Calculated properties

TiSi₂NbC₄ (#156), neutral niobium-site vacancy (V_Nb), 32-atom cell, chemical potentials of the pure elements by PET-MAD-S 1.6 (machine-learned potential) (remark: doubtful) → defect formation energy 4.93 eV
Ag₄CuIn (#123), neutral copper-site vacancy (V_Cu), 24-atom cell, chemical potentials of the pure elements by DFT-LDA (remark: doubtful: it includes the strain energy of another functional's geometry) → defect formation energy 0.71 eV
Hf₄NbCN₄ (#8), neutral nitrogen-site vacancy (V_N) (site 4 of 4), 30-atom cell, chemical potentials of the pure elements by HSE06 hybrid DFT (remark: doubtful: it includes the strain energy of another functional's geometry) → defect formation energy 3.26 eV
ordered ZnS₀.₆₂₅Se₀.₃₇₅ (#25), neutral selenium-site vacancy (V_Se) (site 2 of 2), 32-atom cell, chemical potentials of the pure elements by r2SCAN meta-GGA → defect formation energy 3.72 eV
In3Ga4AlAs8 (Amm2), neutral Al-on-In antisite (site 1 of 3), 32-atom cell, from the pure elements by SCAN+rVV10 (remark: doubtful: it includes the strain energy of another functional's geometry) → defect formation energy -0.61 eV
TaFe₂Ni₉ (#123), neutral nickel-site vacancy (V_Ni) (site 2 of 4), 48-atom cell, chemical potentials of the pure elements by r2SCAN meta-GGA → defect formation energy 1.70 eV
TaNb₃As₂P₂ (#5), neutral phosphorus-site vacancy (V_P), 32-atom cell, chemical potentials of the pure elements by GGA-PBEsol → defect formation energy 4.72 eV
Ti₆NO (#148), neutral nitrogen-site vacancy (V_N), 32-atom cell, chemical potentials of the pure elements by GGA-PBEsol → defect formation energy 4.32 eV